Calculated properties

ZrCoGe (P4/nmm), (001) surface, 6.4 Å film
functional: MACE-MPA-0 (machine-learned potential)
E_surf: 1.47 J/m^2

Nb4AlB (P4/mcc), (101) surface, 7.7 Å film
functional: HSE12
remark: doubtful: it includes the strain energy of another functional's geometry
E_surf: 2.84 J/m^2

CeOBiS2 (P4/nmm), (100) surface, 8.1 Å film
functional: PBEsol
E_surf: 0.59 J/m^2

PbSnO3 (C2/m), (100) surface, 12.5 Å film
functional: LDA
remark: doubtful: it includes the strain energy of another functional's geometry
E_surf: 0.45 J/m^2